Formula  Symmetry  Functional  V/N [Å^3/atom]
Ba2CaF6  I4/mmm  r2SCAN0  17
PtBr$_{2}$  Immm  r2SCAN+rVV10  27